{"formula": "bare TiN(100) surface", "case": "one impact of a neutral 25 eV Ar atom, incidence: normal, aim offset: 0.1 Å from center of widest top-layer gap, impact parameters: 1.40 Å (N, top) and 1.58 Å (N, top), slab: 0 K, depth origin: highest host atom (negative = above)", "xc": "r²SCAN molecular dynamics", "remark": "one trajectory, not a mean", "kinetic energy of the substrate at t = 37.1 fs [eV]": 7.88, "kinetic energy of the substrate at t = 78.8 fs [eV]": 5.71, "kinetic energy of the substrate at t = 101.3 fs [eV]": 6.29, "kinetic energy of the substrate at t = 118.1 fs [eV]": 12.01, "kinetic energy of the substrate at t = 149.3 fs [eV]": 12.64, "kinetic energy of the substrate at t = 163.5 fs [eV]": 5.11}
{"formula": "pentatitanium trisilicide (Ti5Si3)", "sg": "P63/mcm", "case": "bromine interstitial, most favorable position, Br 6-fold coordinated by Ti", "xc": "r²SCAN", "net Bader charge of bromine [e]": -1.03, "Bader atomic volume of bromine [Å³]": 19.3}
{"formula": "amorphous InGaZnO4 with an areal OH density of 6.9 groups/nm²", "case": "reaction O-Hf(C5H5)(NMe2)2* + H2O → O-Hf(C5H5)(NMe2)(OH)* + HNMe2 (co-reactant's ligand exchange; following O-H* + HfCp(NMe2)3 → O-Hf(C5H5)(NMe2)2* + HNMe2; the grafted Hf is bonded to two O of the surface), 1.16 nm² slab cell", "xc": "HSE06-D3(BJ)//r²SCAN+rVV10", "remark": "r2SCAN+rVV10 missed its lab check on barriers; a higher saddle may lie on the way; a lower path may exist; one patch of a glass that a learned potential made; the saddle may be that of another motion", "Ea from the adsorbed state [eV]": 0.77, "energy of the transition state above the separated reactants [eV]": -0.15, "reverse barrier from the adsorbed products [eV]": 1.07}
{"formula": "clean monoclinic HfO2(-111) surface", "case": "recoil ejection of O from the surface, single trajectory, 16.11 eV given to the O on top of the slab (2 O-Hf bonds to the surface), directed 50° off the outward normal along a random unobstructed azimuth, 1.31 nm² lateral cell, 0 K", "xc": "r²SCAN molecular dynamics", "atomic-sphere-projected spin magnetic moment of the oxygen at 5.99 fs into the trajectory [Bohr magnetons]": 0.00, "atomic-sphere-projected spin magnetic moment of the oxygen at 13.85 fs into the trajectory [Bohr magnetons]": 0.58, "atomic-sphere-projected spin magnetic moment of the oxygen at 22.92 fs into the trajectory [Bohr magnetons]": 0.95, "atomic-sphere-projected spin magnetic moment of the oxygen at 33.45 fs into the trajectory [Bohr magnetons]": 0.95, "atomic-sphere-projected spin magnetic moment of the oxygen at 45.4 fs into the trajectory [Bohr magnetons]": 1.06, "atomic-sphere-projected spin magnetic moment of the oxygen at 59.94 fs into the trajectory [Bohr magnetons]": 1.18}